Simulation summary

Task: estimate the r²SCAN+rVV10 result for a (110)-oriented surface of Sc₃Ni₂Ir in P4/mmm (ISPIN = 1).
Answer: workfunction 3.91 eV

Task: estimate the r²SCAN result for a (107)-oriented surface of Tc₂Al in I4/mmm.
Answer: workfunction 4.08 eV

Q: What does r²SCAN give for a (100)-oriented surface of MoIr₂ in Pnma?
A: The workfunction is 4.91 eV.

Q: What does r²SCAN give for a (013)-oriented surface of LuNiRu in Imma (ISPIN = 1)?
A: The workfunction is 4.02 eV.

Task: estimate the r²SCAN result for a (011̄2)-oriented surface of Cr₃N₂ in R3̄c.
Answer: workfunction 3.78 eV

Q: What does r²SCAN+rVV10 give for a (001)-oriented surface of Y₂BiO in P4/nmm?
A: The workfunction is 2.50 eV.

Task: estimate the r²SCAN result for the (10-10) surface of RuIr2Si2 in P-3m1.
Answer: workfunction 4.54 eV

Task: estimate the r²SCAN result for a (101̄0)-oriented surface of Ti₄ZnC₃ in P6₃/mmc.
Answer: workfunction 3.57 eV

Q: What does r²SCAN give for a (114)-oriented surface of Sc₃Cu₄Ge₄ in Immm?
A: The workfunction is 4.27 eV.

Q: What does r²SCAN give for a (101̄0)-oriented surface of Ti₂GaC MAX phase?
A: The workfunction is 3.95 eV.

Task: estimate the r²SCAN result for a (101̄0)-oriented surface of Sc₃CuAl₃Si₂ in P6̄2m.
Answer: workfunction 3.31 eV

Task: estimate the r²SCAN result for a (150)-oriented surface of YFeSi₂ in Cmcm.
Answer: workfunction 4.02 eV

Q: What does r²SCAN give for a (001)-oriented surface of YMg₈Cu₄ in I4/mmm?
A: The workfunction is 3.86 eV.

Q: What does r²SCAN+rVV10 give for a (0001)-oriented surface of La₂EuO₃ in P3̄m1?
A: The workfunction is 2.94 eV.

Task: estimate the r²SCAN result for the (10-1) surface of Sc6As5Se in C2/m.
Answer: workfunction 3.83 eV

Task: estimate the r²SCAN result for a (310)-oriented surface of Co₃AgN in Pm3̄m.
Answer: workfunction 4.47 eV

Q: What does r²SCAN give for a (110)-oriented surface of FeAlSi in I4mm?
A: The workfunction is 4.32 eV.

Q: What does r²SCAN+rVV10 give for the (110) surface of KGa3Ge in I4mm?
A: The workfunction is 3.51 eV.

Q: What does r²SCAN+rVV10 give for a (331)-oriented surface of Sc₂OsAu in Fm3̄m?
A: The workfunction is 3.82 eV.

Task: estimate the r²SCAN result for the (111) surface of LiCu2Si in Fm-3m.
Answer: workfunction 3.20 eV

Q: What does r²SCAN give for a (212)-oriented surface of YWN₂ in Pnma?
A: The workfunction is 3.48 eV.

Task: estimate the r²SCAN result for a (013)-oriented surface of V₅SiC₂ in Immm.
Answer: workfunction 3.83 eV

Task: estimate the r²SCAN result for a (110)-oriented surface of LaRh₅P₂ in Immm.
Answer: workfunction 3.74 eV

Q: What does r²SCAN give for a (013)-oriented surface of ZrCoNi in Imma?
A: The workfunction is 3.94 eV.